crystal  system  functional  remark  forward activation barrier from the adsorbed reactant [eV]
reaction MoH2Cp2* → MoH2(Cp)* + (Cp)* on Mo(321) precovered with 6.6 CO per nm²  in-plane cell area 1.67 nm²  rev-vdW-DF2  this method missed its lab check on clean surfaces' barriers; an adsorbate's ring lies on the surface, and has nearly left its metal; the barrier may be too high, as the path starts above the reactants' lowest state  0.48
reaction Rh(cod)(Cp)* → Rh(Cp)* + cod* on Rh(211) precovered with 7.3 CO per nm²  1.78 nm² cell, cod: 1,5-cyclooctadiene  r2SCAN+rVV10//rev-vdW-DF2  the same calculation in rev-vdW-DF2 missed its lab check on clean surfaces' barriers; an adsorbate's ring lies on the surface, and has nearly left its metal; the barrier may be far too high, as the path may not begin at the reactant's lowest pose; DFT didn't follow the whole path; the slab's lower magnetic state isn't used  0.94